[mBJ] Sn3GeO8 [#3] (remark: doubtful): harmonic average of the effective mass of holes over crystal directions = 3.193 m_e